Q: What does DD-PBE0 on HSE06 geometries give for a nearest-neighbor Be_Al–Mg_Al pair in wurtzite AlN (space group P63mc, no. 186) (charge 0, spin 1, about C1 symmetry, nucleus: Al with 4 N at 1.87 to 1.90 Å, 1.89 Å from the atom with the most spin)?
A: The ²⁷Al C_Q is 5.15 MHz and the spin-up minus spin-down electron count in the atom's Voronoi cell is -0.002 electrons.

Task: estimate the DD-PBE0 on HSE06 geometries result for Ru_i in sapphire (Al2O3) (charge +3, spin 1/2, about C1 symmetry, nucleus: Al with 6 O at 1.80 to 2.12 Å, 3.49 Å from the atom with the most spin).
Answer: ²⁷Al C_Q 3.09 MHz and spin-up minus spin-down electron count in the atom's Voronoi cell 0.003 electrons

Task: estimate the DD-PBE0 on HSE06 geometries result for a nearest-neighbor Al_C–N_C pair in diamond (C) (charge +1, spin 1/2, about Cs symmetry, nucleus: Al with 1 N at 1.76 Å and 3 C at 1.76 to 1.80 Å, part of the defect, 1.79 Å from the atom with the most spin) (remark: probably depends on the cell's size).
Answer: ²⁷Al C_Q -16.7 MHz and spin-up minus spin-down electron count in the atom's Voronoi cell 0.049 electrons

Task: estimate the DFT-HSE06 result for a nearest-neighbor Al_Ga–Ca_Ga pair in alpha-GaN (charge 0, spin 1/2, about C1 symmetry, nucleus: Al with 4 N at 1.84 to 1.91 Å, part of the defect, 5.34 Å from the atom with the most spin).
Answer: ²⁷Al C_Q -3.81 MHz, η_EFG 0.69 and spin-up minus spin-down electron count in the atom's Voronoi cell 0.000 electrons

Q: What does PBEsol on HSE06 geometries give for a nearest-neighbor Al_Si–P_Si pair in zircon (ZrSiO4) (charge +1, spin 1/2, about Cs symmetry, nucleus: Al with 4 O at 1.71 to 1.81 Å, part of the defect, 1.81 Å from the atom with the most spin) (remark: the sign means little, as η is near 1)?
A: The ²⁷Al C_Q is -11.6 MHz.